Calculated properties

At the r2SCAN with HSE06 band edges level, S on F's site in BaPbF6 [R-3] (remark: further charges may be stable) shows an E(+3/+2) - E_VBM of 2.69 eV, an E_CBM - E(+3/+2) of 2.68 eV, an E(+2/+1) - E_VBM of 3.33 eV, an E_CBM - E(+2/+1) of 2.04 eV, an E(+1/0) - E_VBM of 3.37 eV and an E_CBM - E(+1/0) of 1.99 eV.
At the r2SCAN level, TiPd2 (001) [#139] (top layer Pd, then Ti) shows an outward relaxation of surface Pd atoms relative to the slab center of -0.01 Å.
At the DD-RSH-CAM level, a Se monovacancy (VSe) in CsCdAsSe3 [#14] (site 4e at 0.21 0.11 0.47) (remark: further charges may be stable) shows an E(+2/+1) - E_VBM of 1.11 eV, an E_CBM - E(+2/+1) of 2.37 eV, an E(+1/0) - E_VBM of 1.46 eV and an E_CBM - E(+1/0) of 2.02 eV.
At the HSE06 level, chalcopyrite CuAlTe2 (101) (top layer Cu, then Te, from the bulk band edges) shows an ionisation energy of 5.3 eV.
At the r2SCAN level, a self-trapped electron in Ag2SeO3 [#14] (remark: no self-trapped carrier was found) shows a trapping energy of 0.00 eV.
According to DD-RSH-CAM, an interstitial H atom (H_i) in spinel CdSc2Se4 has an E(+1/0) - E_VBM of 1.69 eV and an E_CBM - E(+1/0) of 0.01 eV.
At the r2SCAN with HSE06 band edges level, a N self-interstitial (N_i) in Mg2GaPN4 [#31] shows a no. of unpaired electrons for defect charge +1 of 0.00, a no. of unpaired electrons for defect charge 0 of 1 and a no. of unpaired electrons for defect charge -1 of 0.00.
At the r2SCAN level, Eu3Pd4As4 (001) [#47] (top layer Pd, then As and, on the other side, top layer Eu, then As) shows a surface energy averaged over both terminations of 1.07 J m⁻² and a mean tensile surface stress averaged over in-plane directions of 0.1 N/m.
At the HSE06 level, Ni at the Ag position (NiAg) in Ag3PS4 [#31] (site 4b at 0.22 0.3 0.45) shows an E(+1/0) - E_VBM of 0.61 eV and an E_CBM - E(+1/0) of 1.63 eV.
According to r2SCAN, In2MoO6 (110) [#136] (top layer O, then 2 O) has an outward relaxation of surface O atoms relative to the slab center of 0.08 Å.
According to HSE06, BaHfTe3 (001) [#62] (top layer Te, then Ba, from the bulk band edges) has an ionisation energy of 4.3 eV.
At the HSE06 level, the Ca–Li complex (Ca_Ga–Li_i) in wurtzite GaN shows a total magnetic moment in charge state +1 of 1 Bohr magnetons and a total magnetic moment in charge state 0 of 0 Bohr magnetons.